Calculated properties

the electron-induced dipolar dissociation of gaseous SnH2(OH2) into H⁻ and SnH(OH2)⁺ was studied in B2GP-PLYP-D3(BJ)//ωB97X-D3(BJ) (remark: not checked against measurements), where its thermodynamic threshold (T = 0 K) equals 8.31 eV.

A Si atom (in H3OSi; bonded to 2 H and O, and to O of the surface) of the adsorbed product of the step O-SiH3* + H2O → O-SiH2(OH)* + H2 (earlier: SiH3(NiPr2) binds at O-H and loses NiPr2 as HNiPr2) on amorphous InGaZnO4 bearing 6.9 OH groups per square nanometer (θ = 0.86 nm⁻²) was studied in r2SCAN on r2SCAN+rVV10 geometries (remark: one small patch, and a learned potential made the glass; the surface is metastable, as it has a lower form; the product may have lower forms), where its ground-state Bader charge of Si equals 2.95 e, its Bader charge on Si in the core-hole state, including the charge of the hole equals 2.60 e and its gain in QTAIM electron population of the adsorbate due to the core hole (exaggerates the charge transfer) equals 0.33.

Within PBEsol ΔSCF on r2SCAN+rVV10 geometries, an F atom (bonded to Ti of the surface) of reacted ClF3 (split into Cl (on Ti), 2 × F (on Ti) and HF (with H from the slab, with no bond to the surface)) on TiN(111) with a complete O monolayer at the would-be N positions and 1/3 ML of H bound to O (θ = 1.08 nm⁻²) (remark: its lab check passed, but had no case like this; an idealized termination; other products may be lower) is found to have an E_B(F 1s) (E_F = 0, calibrated to one experimental line) of 683.83 eV.

Re3P4 (C2/m) (r2SCAN structure, axes b < c < a) was studied in LAK, where its mean Fermi velocity v_F equals 4.66 ×10⁵ m/s.

Within r2SCAN ΔSCF, Zr-site Ge complexed with a vacant O site (Ge_Zr–Vac_O) in monoclinic zirconia (P21/c, monoclinic) (charge -2, on the O site with 3 Zr at 2.05 to 2.16 Å, atom: Zr with 6 O at 2.05 to 2.30 Å, 2.2 Å from the defect) (remark: such values missed their lab check, which had only other elements) is found to have a Zr 3d BE shift due to initial-state effects, relative to the perfect lattice of -0.82 eV.

rutile TiO2 with 2 Al for Ti and 1 O vacancy in 8 formula units (lowest arrangement found, (110) film at -1% biaxial strain, space group Cm, the ideal rutile cell's axes a ≤ b) was studied in DFT-LDA (remark: not checked against measurements; undoped rutile TiO2 comes out much too soft; includes local shifts around the defects), where its mean Ti polar displacement ⟨u_a⟩ equals 0.041 Å, its average polar displacement of Ti along b equals 0.041 Å, its average polar displacement of Ti along c equals 0.037 Å and its P_ion (formal charges) equals 13.4 μC cm⁻².

Within DFT (r2SCAN), B on Be's site in wurtzite BeO (P63mc) (charge +1, atom: Be with 4 O at 1.63 to 1.72 Å, 2.7 Å from the defect) is found to have a ground-state Bader charge of Be of 1.72 e and a Be Bader charge variation ΔQ with respect to the perfect lattice of 0.00 e.

Within DFT (r2SCAN), an In atom (neighbours O at 2.09, 2.13, 2.14, 2.18, 2.25 and 2.50 Å; nearest metal Ga at 3.04 Å; 3.87 Å from the defect) at an O vacancy (charge +1; the missing O was bonded to 1 In and 2 Ga; nearest metals Ga at 1.8 Å, Ga at 2.1 Å, In at 2.3 Å, In at 3.1 Å and In at 3.5 Å) in In-Ga-O in the amorphous phase (In:Ga at. ratio 2:1) (remark: not checked against measurements; a learned potential made the glass; it may ionize in a larger cell; this method's Ga and In couplings were 30 to 70% too small in two measured radicals; the isotropic part lacks core polarization; this form is never the stable one in HSE06) is found to have an isotropic part of the ¹¹⁵In hyperfine tensor of 53.2 MHz, a smallest-magnitude principal value of the ¹¹⁵In hyperfine tensor of 52.9 MHz, an intermediate-magnitude principal value of the ¹¹⁵In hyperfine tensor of 53.3 MHz and a largest-magnitude principal value of the ¹¹⁵In hyperfine tensor of 53.4 MHz.

The reaction Si-C + HF → Si-F + H-C of one molecule with one Si-C bond in amorphous Si-O-C network in which 9% of the atoms are C and none are H (model stoichiometry Si42C10O64) (at one 1.89 Å bond picked as typical, with the attacked Si bonded to 2 O and 2 C, and the leaving C to 4 Si at angles of 82°, 112° and 120° to the bond, in the product) was studied in r2SCAN+rVV10 (remark: the glass is a bond-switching model), where its Si–C distance (attacked atom to leaving atom) equals 2.93 Å, its Si–F_mol distance at the attacked Si equals 1.62 Å, its separation between the incoming molecule's F and the transferred H equals 2.10 Å and its interatomic distance between the departing C and the migrating H equals 1.10 Å.

The reaction O-SiMe3* + OH → O-SiMe2(OH)* + Me (ligand's substitution by a radical; following O-H* + SiMe3(NMe2) → O-SiMe3* + HNMe2; the grafted Si is bonded to one O of the surface) on α-cristobalite SiO2(101) with 4.9 single silanols per nm² (1.63 nm² cell) was studied in ωB97M-V//r2SCAN+rVV10 with a CCSD(T) cluster correction (remark: not checked against measurements), where its energy of adsorption before reaction, with negative values for bound states equals -0.22 eV.

Within r2SCAN+rVV10, the reaction Ti-O + H2O → Ti-OH + H-O of one molecule with one Ti-O bond in amorphous TiSi2O6 (at one 1.75 Å bond picked for a low transition state, with the attacked Ti bonded to 4 O, and the leaving O to 2 Ti at an angle of 99° to the bond) (remark: a learned potential made the glass; other bonds change too; the attacked bond doesn't fully break; counted from a lower form of the glass) is found to have a change in zero-point energy from the isolated gas molecule and empty glass to the transition state of 0.01 eV and a ZPE correction to ΔE_rxn (relative to the separated gas molecule and glass) of 0.08 eV.

Within RPBE on rescaled PBEsol geometries, the [011]-oriented step edge on the (100) face of cubic iridium (Ir) (Fm-3m, cubic) (non-reconstructed (11 -1 1) vicinal slab, 1 ML step height, 14.9 Å terrace width) (remark: such dipoles came out smaller than the few measured ones) is found to have a dipole moment per step-edge period μ_step (positive for a work function decrease) of 0.123 D.

the reaction SiCl2SiCl3* → SiCl3* + SiCl2* on Si-terminated CoSi2(111) was studied in r2SCAN+rVV10//rev-vdW-DF2 (remark: the same calculation in rev-vdW-DF2 missed its lab check), where its forward barrier E_a,fwd, referenced to the adsorbed reactant equals 0.54 eV.

the gas-phase ion-pair formation e⁻ + AsH2(SMe) → AsH2⁺ + SMe⁻ + e⁻ was studied in ωB97M-V//ωB97X-D3(BJ) (remark: not checked against measurements), where its thermodynamic threshold (T = 0 K) equals 9.94 eV.

Within PBEsol on HSE06 geometries, the Zr interstitial (Zr_i) in diamond cubic silicon (charge 0, spin 1, about C3v symmetry, nucleus: Si with 4 Si at 2.34 to 2.47 Å and 1 Zr at 2.78 Å, 2.78 Å from the atom with the most spin, mean of 3 alike) (remark: the ground state is unsure; not fully relaxed; the isotropic part lacks core polarization) is found to have an isotropic part of the ²⁹Si hyperfine tensor of -1.99 MHz and a b(²⁹Si) (A∥ = a + 2b) of -4.81 MHz.

HNMe2 adsorbed on bare GaN(10-10) (1.01 intact molecules per nm²) was studied in RPBE-D3//r2SCAN+rVV10 (remark: not checked against measurements), where its E_ad (negative values indicate attraction to the surface) equals -1.76 eV.